Simulation summary

Crystal  Space group  Case  Method  ω_log (r2SCAN, 0.1 holes/atom) [meV]
Hg2SiSe4  I-42m  carriers: holes, per-atom: 0.1  r2SCAN  5.4